Crystal  Space group  Case  Theory  Remark  Result
CuAuK4As2  C2/m, no. 12  -  r²SCAN  -  bulk modulus 24 GPa
nickel(II) orthosilicate spinel  -  fluorine substitutional on oxygen, 1 out of 16  HSE06  doubtful  calculated largest energy gap near the Fermi level 2.111 eV
graţianite (Bi2MnS4)  -  -  r2SCAN+rVV10  not the ground state  maximum site-projected spin moment 4.481 μB
RhScLi2O4  P2/m, no. 10  cadmium substitutional on lithium (site 2 of 2), 1 out of 8  GGA-PBEsol  doubtful: the moment doesn't fit the electron count, so bands are partly filled on this k-mesh  net spin magnetisation per cell 0.592 μB; maximum site-projected spin moment 0.103 μB
ScLaC  Pmmn, no. 59  neutral vacant carbon site, 36-site supercell, all Δμ = 0 relative to the elemental phases  MACE-MPA-0 (machine-learned potential)  -  energy of formation 1.42 eV
AgYSeTe  Cmm2, no. 35  neutral vacant silver site, 32-site supercell, all Δμ = 0 relative to the elemental phases  GGA-PBEsol  -  energy of formation 0.77 eV
MgV2O4  P3m1  Ti substituting for V (site 6 of 6), 1 in 12  r2SCAN+rVV10  -  energy of substitution -1.69 eV
Al5P2AsSb2  Imm2, no. 44  (100) surface, t_film = 8.2 Å  HISS+SOC  doubtful: it includes the strain energy of another functional's geometry  surface energy σ 0.78 J/m^2
AuCuIn4  P4/mmm  neutral Au vacancy, 24-atom cell  vdW-DF2  -  density of states N(E) averaged over approximately EF ± 0.4 eV 0.379 states/eV per atom
TaRh7  Fm-3m  -  r²SCAN  -  cell parameter a 7.669 Å
Cu4Ge2SeS5  P1  -  SevenNet-0+D3(BJ) (machine-learned potential)  -  ΔHf -0.35 eV/atom
Al5Ni3PtCo  P4mm, no. 99  neutral vacant aluminum site (site 5 of 5), 40-atom simulation cell  GGA-PBEsol  -  density of states N(E) averaged over approximately EF ± 0.4 eV 0.494 states/eV per atom
Al2AgCuTe4  I-4, no. 82  -  PET-OMat-S (machine-learned potential)  -  volume per atom 29.7 Å³ per atom
ZnHgCd2Te4  Amm2, no. 38  vanadium substitutional on zinc, 1 out of 4  MACE-MPA-0 (machine-learned potential)  -  energy of substitution 1.42 eV
HfAg3NaS4  P-43m, no. 215  neutral silver on the sulfur site, 36-site supercell, all Δμ = 0 relative to the elemental phases  SCAN+rVV10  doubtful: it includes the strain energy of another functional's geometry  energy of formation 4.52 eV
NiInF6  R-3, no. 148  (10-10) surface, t_film = 5.8 Å  GGA-PBEsol  -  ionization potential 8.46 eV
CuLi2Na2FrP2  C2/m, no. 12  -  PET-MAD-S 1.6 (machine-learned potential)  -  Debye temperature (elastic) 195.9 K
Mg3PtAu2  P4/mmm  (110) surface, 11.2 Å film  PET-OMAD-S (machine-learned potential)  -  surface energy σ 0.99 J/m^2
chalcopyrite zinc tin antimonide  -  magnesium substitutional on zinc, 1 out of 10  r²SCAN  -  energy of substitution -0.36 eV
Cu3Sr  R-3m, no. 166  (11-20) surface, t_film = 8.3 Å  HSE06  doubtful  work function Φ 3.28 eV
MgSc2Au4Al  R-3m  In substituting for Mg, 1 in 4  r²SCAN  -  density of states N(E) averaged over approximately EF ± 0.4 eV 0.426 states/eV per atom
Al3GaN2As2  Pm, no. 6  zinc substitutional on aluminum (site 1 of 3), 1 out of 12  GGA-PBEsol  -  energy of substitution 0.93 eV
CoZrHfSi2  I-4m2, no. 119  -  HSE06  -  calculated bandgap 0.00 eV
Co5Fe3  P4mm, no. 99  chromium substitutional on iron (site 1 of 3), 1 out of 12  r2SCAN+rVV10  doubtful: it includes the strain energy of another functional's geometry  energy of substitution 0.98 eV
Bi2In  P6/mmm, no. 191  -  GGA-PBEsol  doubtful  density of states N(E) averaged over approximately EF ± 0.4 eV 0.544 states/eV per atom
InPd2BaGe  P4/nmm, no. 129  (100) surface, t_film = 9.0 Å  GGA-PBEsol  -  work function Φ 3.40 eV
Rh2CeGe2  I4/mmm, no. 139  (100) surface, t_film = 4.1 Å  HSE06  -  calculated bandgap 0.00 eV
Pd8Pt2Rh  C2/m, no. 12  (001) surface, t_film = 11.8 Å  r2SCAN+SOC  doubtful: it includes the strain energy of another functional's geometry  surface energy σ 2.02 J/m^2
Au2ScMg  -  (110) slab, ca. 9 Å thick, outermost gold exchanged for copper  HSE06  -  calculated bandgap 0.00 eV
astatine (At)  Cmce, no. 64  free-standing 2D crystal, thickness of 2 layers  PBEsol+D3(BJ)  -  electron affinity χ 5.08 eV
Y6Se2S3  P-1, no. 2  neutral vacant yttrium site (next to 3 S and 3 Se), 33-atom simulation cell  r2SCAN+D3(BJ)  -  density of states N(E) averaged over approximately EF ± 0.4 eV 0.565 states/eV per atom
Ir8Nb2PbMg5  P4/mmm, no. 123  far configuration  LDA  doubtful: it includes the strain energy of another functional's geometry  pair interaction energy E_int (negative values indicate attraction) 0.702 eV